DFT results

When TiHf2NbC4 (Pmm2, No. 25) is calculated with r²SCAN, the atomic volume is 12 Å³/atom.
When CaTaIr (P4/nmm, No. 129) (same cell size and shape as CaHfIr) is calculated with GGA-PBEsol, the intrinsic resistivity at 300 K is 16 μΩ·cm.
We ran GGA-PBEsol on Sr2PdCuP2 (P-6m2, No. 187) (remark: without LO-TO splitting) and found that its highest optical phonon frequency at Γ is 320 cm^-1.
When ScAgO2 (P6_3/mmc, No. 194) (external pressure of 8 GPa) is calculated with PET-OMAD-S (machine-learned potential), the softest optical mode frequency at q = 0 (negative if unstable) is -27.64 cm^-1.
We ran DFT-LDA on AlB2 (P6/mmm, No. 191) (+2.4% strain applied along the [11-20] axis) and found that its atomic volume is 8 Å³/atom.
When MgCd2Hg2S5 (Imm2, No. 44) is calculated with DFT-LDA, the electron effective mass is 0.07 m₀.
We ran MACE-MPA-0 (machine-learned potential) on Y2RuCo3 (R-3m, No. 166) and found that its softest optical mode frequency at q = 0 (negative if unstable) is 63.81 cm^-1.
When Al2NP (Pmc2_1, No. 26) (external pressure of 4 GPa) is calculated with GGA-PBEsol (remark: without LO-TO splitting), the highest optical phonon frequency at Γ is 693 cm^-1.
We ran r²SCAN on NiSnSb (R-3m, No. 166) and found that its intrinsic resistivity at 300 K is 18 μΩ·cm.
We ran SevenNet-l3i5 (machine-learned potential) on Zr6AuGa (Pm-3, No. 200) and found that its longitudinal sound velocity v_l (polycrystalline) is 4.183 km s⁻¹, its v_t (polycrystal) is 1.905 km s⁻¹ and its θ_D from the mean sound velocity is 231.0 K.
We ran revM11 on SnCl3Br (Pmn2_1, No. 31) (external pressure of 1.5 GPa) and found that its calculated minimum direct energy gap is 9.437 eV.
We ran HSE on Sn3Ge3SeS3Te2 (Cm, No. 8) (remark: doubtful: it includes the strain energy of another functional's geometry) and found that its excess enthalpy over a mechanical mixture of Cm Sn3Ge3Se4Te2 and Cm Sn3Ge3S4Te2 is 0.142 meV/atom.
When GaAl2As2Bi (I-4m2, No. 119) (same cell size and shape as GaAl2As2Sb) is calculated with LAK, the calculated minimum direct energy gap is 1.137 eV.
We ran GGA-PBEsol on HfTiW (Imma, No. 74) and found that its atomic volume is 18 Å³/atom.
We ran r²SCAN on Mg3CdO4 (Cmmm, No. 65) (external pressure of 10 GPa) and found that its softest optical mode frequency at q = 0 (negative if unstable) is 168.0 cm^-1, its average lattice thermal conductivity at 300 K is 14.16 W m⁻¹ K⁻¹ and its mean κ_lat of the monoisotopic crystal at T = 300 K is 14.81 W m⁻¹ K⁻¹.
We ran GGA-PBEsol on Ba2Cu2STeSe (Cm, No. 8) (biaxially strained by -1% in the (001) plane) and found that its atomic volume is 25 Å³/atom.
When AgNaSn2I6 (R3, No. 146) is calculated with WC, the θ_D from the mean sound velocity is 93.68 K.
When TaV4 (I4/m, No. 87) is calculated with PBEsol+DMFT, the largest paramagnetic-state d-shell local moment at long times is 0.352 μ_B, the max. instantaneous d moment is 1.917 μ_B and the m*/m_band is 1.325.
When ZrAuGa (F-43m, No. 216) (+1.5% strain applied along the [001] axis) is calculated with r2SCAN+rVV10, the atomic volume is 20 Å³/atom.
When ZnMoN2 (P6_3mc, No. 186) (biaxially strained by +3% in the (10-10) plane) is calculated with r²SCAN (remark: without LO-TO splitting), the highest optical phonon frequency at Γ is 787 cm^-1.
We ran r²SCAN on LiHfIrGe (F-43m, No. 216) and found that its static dielectric constant ε_0 is 26.
We ran PET-OMat-S (machine-learned potential) on Li5AgCu4 (Cmmm) and found that its atomic volume is 14 Å³/atom.
When Li2CdSiSe4 (I-4, No. 82) is calculated with PET-OMat-S (machine-learned potential), the atomic volume is 25 Å³/atom.
When Ga2PAs (P3m1, No. 156) is calculated with PET-OMat-S (machine-learned potential), the atomic volume is 22 Å³/atom.